First-principles data

Zr2PdAu3 (space group P4mm); MACE-MPA-0 (machine-learned potential); lowest Γ-point phonon frequency excluding acoustic modes (imaginary reported as negative): 69.48 cm^-1
CrMn2AlB4 (space group Pmmm); MACE-MPA-0 (machine-learned potential); lowest Γ-point phonon frequency excluding acoustic modes (imaginary reported as negative): 143.7 cm^-1
HfMnRhNi (space group F-43m); GGA-PBEsol; lowest Γ-point phonon frequency excluding acoustic modes (imaginary reported as negative): 132.0 cm^-1
NbCu6Al5 (space group Cmmm); PET-MAD-S 1.6 (machine-learned potential) (remark: doubtful: it relaxed to a cell whose proportions differ from the given one's by over 8%); lowest Γ-point phonon frequency excluding acoustic modes (imaginary reported as negative): 74.81 cm^-1
ordered Si0.5Sn0.5 (space group P63mc), +2% biaxial strain parallel to (0001); WC; lowest Γ-point phonon frequency excluding acoustic modes (imaginary reported as negative): 45.66 cm^-1
BaVMnP2 (space group I-4m2); rVV10 (remark: doubtful); lowest Γ-point phonon frequency excluding acoustic modes (imaginary reported as negative): 93.07 cm^-1
KGe6 (space group Cmcm); PET-OMat-S (machine-learned potential); lowest Γ-point phonon frequency excluding acoustic modes (imaginary reported as negative): 34.83 cm^-1
Mn3Cu2Mg3 (space group Immm); PET-OMat-S (machine-learned potential); lowest Γ-point phonon frequency excluding acoustic modes (imaginary reported as negative): 98.91 cm^-1
FeCoPtNi (space group P2/m); PET-OMat-S (machine-learned potential); lowest Γ-point phonon frequency excluding acoustic modes (imaginary reported as negative): 91.26 cm^-1
W3Si4 (space group I4/mmm); PET-OMAD-S (machine-learned potential); lowest Γ-point phonon frequency excluding acoustic modes (imaginary reported as negative): 115.1 cm^-1
CaOsF6 (space group R-3m); HSE; lowest Γ-point phonon frequency excluding acoustic modes (imaginary reported as negative): -525.8 cm^-1
PrLi2In (space group Fm-3m); SevenNet-l3i5 (machine-learned potential); lowest Γ-point phonon frequency excluding acoustic modes (imaginary reported as negative): 85.68 cm^-1
La5PSb4 (space group I4/mmm); PET-OMat-S (machine-learned potential); lowest Γ-point phonon frequency excluding acoustic modes (imaginary reported as negative): 32.05 cm^-1
In3AlGa2P3Sb3 (space group P31m); GGA-PBEsol; lowest Γ-point phonon frequency excluding acoustic modes (imaginary reported as negative): 44.72 cm^-1
FeCu2Ga3 (space group P4/mmm); r²SCAN; lowest Γ-point phonon frequency excluding acoustic modes (imaginary reported as negative): 89.28 cm^-1
YCuF6 (space group R-3m); GGA-PBEsol (remark: doubtful); lowest Γ-point phonon frequency excluding acoustic modes (imaginary reported as negative): -67.43 cm^-1
ordered Ge1.5Si1.5N4 (space group R3), -0.75% biaxial strain parallel to (0001); GGA-PBEsol; lowest Γ-point phonon frequency excluding acoustic modes (imaginary reported as negative): 169.8 cm^-1; direction-averaged optical dielectric constant: 5.159; long-wavelength index of refraction (isotropic average): 2.271; refractive index difference ne − no: 0.024
Ta3Ru3AgAl (space group Pmm2); GGA-PBEsol; lowest Γ-point phonon frequency excluding acoustic modes (imaginary reported as negative): 88.58 cm^-1
Ba2SnOS3 (space group Immm); AM05; lowest Γ-point phonon frequency excluding acoustic modes (imaginary reported as negative): -97.75 cm^-1
Ta5Bi (space group Cmmm); GGA-PBEsol; lowest Γ-point phonon frequency excluding acoustic modes (imaginary reported as negative): 55.73 cm^-1
Zn2Si2Bi3Sb (space group C2); GGA-PBEsol; lowest Γ-point phonon frequency excluding acoustic modes (imaginary reported as negative): 32.96 cm^-1
CoPt6Fe5 (space group Cmmm); PET-OMat-S (machine-learned potential); lowest Γ-point phonon frequency excluding acoustic modes (imaginary reported as negative): 71.23 cm^-1
Ca4Zn2As2BiSb (space group Cm); PET-OMAD-S+D3(BJ) (machine-learned potential); lowest Γ-point phonon frequency excluding acoustic modes (imaginary reported as negative): 50.41 cm^-1
NaSr2Ca2B3N6 (space group Fmmm); GGA-PBEsol; lowest Γ-point phonon frequency excluding acoustic modes (imaginary reported as negative): 79.47 cm^-1; direction-averaged optical dielectric constant: 4.301; long-wavelength index of refraction (isotropic average): 2.074
AuMgBi (space group P3m1); MACE-MPA-0 (machine-learned potential); lowest Γ-point phonon frequency excluding acoustic modes (imaginary reported as negative): 28.11 cm^-1
yttrium orthoferrite (space group R-3c); PET-OMat-S (machine-learned potential); lowest Γ-point phonon frequency excluding acoustic modes (imaginary reported as negative): -136.7 cm^-1
BeHgGeSe4 (space group I-4); GGA-PBEsol; lowest Γ-point phonon frequency excluding acoustic modes (imaginary reported as negative): 51.70 cm^-1
ordered GaTe0.5S0.5 (space group P4/mmm), constrained to the Al2TeS lattice; GGA-PBEsol; lowest Γ-point phonon frequency excluding acoustic modes (imaginary reported as negative): -124.5 cm^-1
C4H3Cl2NS (space group P21/c), pressure: 6 GPa; PET-OMAD-S+D3(BJ) (machine-learned potential); lowest Γ-point phonon frequency excluding acoustic modes (imaginary reported as negative): 40.37 cm^-1
Y2GaAl (space group P4/mmm); GGA-PBEsol; lowest Γ-point phonon frequency excluding acoustic modes (imaginary reported as negative): 111.6 cm^-1
SrCaCu2F8 (space group I422); SevenNet-0 (machine-learned potential); lowest Γ-point phonon frequency excluding acoustic modes (imaginary reported as negative): 87.08 cm^-1
Pt4Co2PdNi (space group Amm2); EAM (force field); lowest Γ-point phonon frequency excluding acoustic modes (imaginary reported as negative): 66.31 cm^-1